First-principles data

[r2SCAN with a full core hole] amorphous In2O3, O atom (of a hydroxyl; neighbours In at 2.14 Å (which has 5 O), In at 2.25 Å (6 O); H at 0.989 Å; 0.99 Å from the defect) at interstitial H (charge +1; as a hydroxyl; nearest metals In at 2.7 Å, In at 2.7 Å, In at 2.8 Å, In at 3.1 Å and In at 3.3 Å), 1 eV broadening, energy scale calibrated to ZnO's measured peak (remark: not checked against measurements; a learned potential made the glass; includes a lasting rearrangement of the glass): O K-edge XAS peak cross-section (1st of 2 peaks) = 0.74 Mb, O K-edge XAS intensity at the top of peak 2 of 2 (as a cross section) = 1.47 Mb
[r2SCAN with a full core hole] amorphous In-Ga-Zn oxide (In:Ga:Zn = 3:1:2), O atom (of a hydroxyl; neighbours In at 2.11 Å (which has 5 O), In at 2.14 Å (6 O); H at 0.988 Å; 0.99 Å from the defect) at interstitial H (charge +1; as a hydroxyl; nearest metals In at 2.4 Å, In at 2.6 Å, In at 2.8 Å, In at 2.9 Å and In at 3.4 Å), 1 eV broadening, energy scale calibrated to ZnO's measured peak (remark: not checked against measurements; a learned potential made the glass): O K-edge XAS cross section at the maximum of the sole peak = 1.13 Mb
[r2SCAN with half a core hole] a-InGaZnO (In:Ga:Zn = 1:3:6), O atom (neighbours Ga at 1.78 Å (which has 4 O), Zn at 1.91 Å (4 O), In at 2.08 Å (6 O)), defect-free, quenched sample 2, 1 eV broadening, energy scale calibrated to ZnO's measured peak (remark: not checked against measurements; a learned potential made the glass): O K-edge XAS peak cross-section (1st of 2 peaks) = 1.02 Mb, O K-edge XAS intensity at the top of peak 2 of 2 (as a cross section) = 0.74 Mb
[r2SCAN with half a core hole] a-InGaZnO (In:Ga:Zn = 3:1:1), O atom (neighbours Ga at 1.85 Å (which has 4 O), In at 2.09 Å (6 O), In at 2.10 Å (6 O)), defect-free, quenched sample 1, 1 eV broadening, energy scale calibrated to ZnO's measured peak (remark: not checked against measurements; a learned potential made the glass): O K-edge XAS peak cross-section (1st of 2 peaks) = 0.87 Mb, O K-edge XAS intensity at the top of peak 2 of 2 (as a cross section) = 1.31 Mb
[r2SCAN with a full core hole] reduced-density amorphous InGaZnO4 (ρ = 5.53 g cm⁻³), O atom (neighbours Ga at 1.83 Å (which has 4 O), Ga at 1.88 Å (4 O), Zn at 2.07 Å (5 O); 3.77 Å from the defect) at an O vacancy (charge 0; the missing O was bonded to 1 In, 2 Ga and 1 Zn; nearest metals Zn at 1.5 Å, Ga at 1.7 Å, Ga at 2.3 Å, In at 2.4 Å and Ga at 3.7 Å), 1 eV broadening, energy scale calibrated to ZnO's measured peak (remark: not checked against measurements; a learned potential made the glass): O K-edge XAS peak cross-section (1st of 2 peaks) = 1.34 Mb, O K-edge XAS intensity at the top of peak 2 of 2 (as a cross section) = 0.77 Mb
[LAK with a full core hole on r2SCAN geometries] a-InGaZnO (In:Ga:Zn = 2:1:2), O atom (neighbours Ga at 1.84 Å (which has 4 O), Ga at 1.90 Å (5 O), Zn at 1.96 Å (5 O)), defect-free, quenched sample 3, 1 eV broadening, energy scale calibrated to ZnO's measured peak (remark: not checked against measurements; a learned potential made the glass): O K-edge XAS peak cross-section (1st of 4 peaks) = 1.35 Mb, O K-edge XAS intensity at the top of peak 2 of 4 (as a cross section) = 0.91 Mb, O K-edge absorption cross section at the 3rd of 4 peaks = 0.52 Mb, peak absorption cross section σ_peak at the oxygen K edge (4th peak out of 4) = 0.45 Mb
[r2SCAN with half a core hole] a-InGaZnO (In:Ga:Zn = 10:1:1), O atom (neighbours In at 2.16 Å (which has 5 O), In at 2.16 Å (6 O), In at 2.19 Å (5 O), In at 2.29 Å (5 O)), defect-free, quenched sample 3, 1 eV broadening, energy scale calibrated to ZnO's measured peak (remark: not checked against measurements; a learned potential made the glass): O K-edge XAS peak cross-section (1st of 4 peaks) = 0.89 Mb, O K-edge XAS intensity at the top of peak 2 of 4 (as a cross section) = 1.18 Mb, O K-edge absorption cross section at the 3rd of 4 peaks = 1.02 Mb, peak absorption cross section σ_peak at the oxygen K edge (4th peak out of 4) = 0.34 Mb
[r2SCAN with a full core hole] amorphous oxide of In and Zn in the atomic ratio 1:1, O atom (neighbours Zn at 1.93 Å (which has 4 O), In at 2.04 Å (5 O), In at 2.13 Å (6 O)), defect-free, quenched sample 1, 1 eV broadening, energy scale calibrated to ZnO's measured peak (remark: not checked against measurements; a learned potential made the glass): O K-edge XAS peak cross-section (1st of 4 peaks) = 0.92 Mb, O K-edge XAS intensity at the top of peak 2 of 4 (as a cross section) = 0.72 Mb, O K-edge absorption cross section at the 3rd of 4 peaks = 0.70 Mb, peak absorption cross section σ_peak at the oxygen K edge (4th peak out of 4) = 0.71 Mb
[r2SCAN with a full core hole] amorphous oxide of In and Zn in the atomic ratio 1:3, O atom (neighbours Zn at 1.92 Å (which has 4 O), Zn at 2.04 Å (4 O), Zn at 2.06 Å (5 O), In at 2.20 Å (5 O)), defect-free, quenched sample 3, 1 eV broadening, energy scale calibrated to ZnO's measured peak (remark: not checked against measurements; a learned potential made the glass): O K-edge XAS peak cross-section (1st of 3 peaks) = 1.11 Mb, O K-edge XAS intensity at the top of peak 2 of 3 (as a cross section) = 0.51 Mb, O K-edge absorption cross section at the 3rd of 3 peaks = 0.49 Mb
[r2SCAN with a full core hole] a-InGaZnO (In:Ga:Zn = 1:1:2), O atom (neighbours Ga at 1.82 Å (which has 4 O), Zn at 1.94 Å (4 O), In at 2.10 Å (5 O)), defect-free, quenched sample 2, 1 eV broadening, energy scale calibrated to ZnO's measured peak (remark: not checked against measurements; a learned potential made the glass): O K-edge XAS peak cross-section (1st of 2 peaks) = 1.00 Mb, O K-edge XAS intensity at the top of peak 2 of 2 (as a cross section) = 0.54 Mb
[r2SCAN with half a core hole] amorphous In-Ga-Zn oxide (In:Ga:Zn = 5:1:3), O atom (neighbours Zn at 2.02 Å (which has 4 O), Zn at 2.06 Å (4 O), In at 2.20 Å (6 O)), defect-free, quenched sample 3, 1 eV broadening, energy scale calibrated to ZnO's measured peak (remark: not checked against measurements; a learned potential made the glass): O K-edge XAS peak cross-section (1st of 4 peaks) = 1.03 Mb, O K-edge XAS intensity at the top of peak 2 of 4 (as a cross section) = 0.88 Mb, O K-edge absorption cross section at the 3rd of 4 peaks = 0.62 Mb, peak absorption cross section σ_peak at the oxygen K edge (4th peak out of 4) = 0.58 Mb
[r2SCAN with half a core hole] a-InGaZnO (In:Ga:Zn = 5:1:6), O atom (neighbours Ga at 1.85 Å (which has 4 O), Zn at 2.03 Å (4 O), In at 2.12 Å (5 O); 3.22 Å from the defect) at an O vacancy (charge 0; the missing O was bonded to 3 In; nearest metals In at 1.3 Å, In at 2.2 Å, In at 3.0 Å, Zn at 3.3 Å and In at 3.3 Å), 1 eV broadening, energy scale calibrated to ZnO's measured peak (remark: not checked against measurements; a learned potential made the glass; includes a lasting rearrangement of the glass): O K-edge XAS peak cross-section (1st of 4 peaks) = 0.97 Mb, O K-edge XAS intensity at the top of peak 2 of 4 (as a cross section) = 1.02 Mb, O K-edge absorption cross section at the 3rd of 4 peaks = 0.87 Mb, peak absorption cross section σ_peak at the oxygen K edge (4th peak out of 4) = 0.47 Mb